We ran DFT (r2SCAN) on Ba2BiUO6 (R-3) and found that its atomic volume is 17 Å^3/atom. We ran DFT (r2SCAN) on the Mg-Cd-Bi compound Mg$_2$CdBi$_2$ (R3m, rhombohedral) and found that its atomic volume is 32 Å^3/atom. When Ge4AsTe5 (Imm2) is calculated with r2SCAN+rVV10, the atomic volume is 27 Å^3/atom. When Al1 Ba1 Li1 O4 Sr1 (Cmc2$_1$, orthorhombic) is calculated with DFT-PBE, the atomic volume is 15 Å^3/atom. We ran DFT-PBE on the U-Ga-Al compound U$_4$Ga$_7$Al$_6$ (Im-3m, cubic) and found that its atomic volume is 19 Å^3/atom. We ran DFT-PBE on Tm$_3$GaN (thulium gallium nitride) (Pm-3m, cubic) and found that its atomic volume is 20 Å^3/atom. We ran r2SCANh on half-Heusler LiMgSb and found that its atomic volume is 24 Å^3/atom. We ran DFT (r2SCAN) on TaRhB (Pnma) and found that its atomic volume is 12 Å^3/atom.